DFT results

With ωB97M-V//ωB97X-D3(BJ), we obtain for gaseous AlClI (name: chloroiodoaluminium) an adiabatic ionization potential of 7.41 eV.
Calculations on gaseous IrBr2 (name: iridium dibromide) with ωB97M-V//ωB97X-D3(BJ) (remark: not checked against measurements; a ground state's spin is unsure) yield an adiabatic ionization potential of 9.76 eV.
With B2GP-PLYP-D3(BJ)//ωB97X-D3(BJ), we obtain for gaseous H3PO4 (name: phosphoric acid) (remark: not checked against measurements) an adiabatic ionization potential of 10.54 eV.
Calculations on gaseous GaFI2 (name: fluorodiiodogallium) with PBE0-D3(BJ)//ωB97X-D3(BJ) (remark: not checked against measurements) yield an adiabatic ionization potential of 9.72 eV and an adiabatic electron affinity EA_ad of 2.07 eV.